DFT results

## HfZrO4 in Pc, tungsten atom occupying a hafnium lattice site next to an aluminum atom occupying a zirconium lattice site, polar orthorhombic phase, Hf and Zr in alternate (001) planes, charge -3, spin 1, about C1 symmetry, nucleus: Zr with 7 O at 2.06 to 2.45 Å and 1 W at 2.77 Å, 2.77 Å from the atom with the most spin
r2SCAN on HSE06 geometries results
remark: hardly checked against measurements for such a metal; the isotropic part lacks core polarization; in a test radical the isotropic part was over 25% off the all-electron value
anisotropic component (A∥ − A_iso)/2 of the ⁹¹Zr hyperfine tensor: 1.27 MHz

## monoclinic ZrO2 in P21/c, N on O's site next to N on O's site, charge +3, spin 1/2, on the O site with 3 Zr at a mean 2.09 Å and the O site with 3 Zr at a mean 2.09 Å, about C1 symmetry, nucleus: Zr with 5 O at 2.01 to 2.13 Å and 2 N at 2.30 to 2.36 Å, 2.3 Å from the atom with the most spin
DD-PBE0 on HSE06 geometries results
remark: the isotropic part lacks core polarization
anisotropic component (A∥ − A_iso)/2 of the ⁹¹Zr hyperfine tensor: -11.2 MHz

## ZrSiO4 in I4_1/amd, phosphorus atom occupying a silicon lattice site next to a nitrogen atom occupying an oxygen lattice site, charge +1, spin 1/2, about Cs symmetry, nucleus: Zr with 7 O at 2.12 to 2.42 Å and 1 N at 2.33 Å, 2.33 Å from the atom with the most spin
DD-PBE0 on HSE06 geometries results
remark: the isotropic part lacks core polarization
anisotropic component (A∥ − A_iso)/2 of the ⁹¹Zr hyperfine tensor: 0.46 MHz